Calculated properties

When Nb diffusion along the Σ5 (310)[001] symmetric tilt grain boundary in fcc Rh is calculated with r2SCAN (remark: this method missed its lab check), the energy of the segregated solute minus that at its most stable site in bulk Rh is -0.22 eV.
When Ta diffusion along the coincidence interface of Rh(111) with Si-terminated 3C-SiC(111) (matched at 4:3 surface cells, rotated by 30°, SiC strained by 0.7% and 0.7%) is calculated with r2SCAN (remark: this method missed its lab check; an idealized interface), the energy of the segregated solute minus that at its most stable site in bulk Rh is -0.11 eV.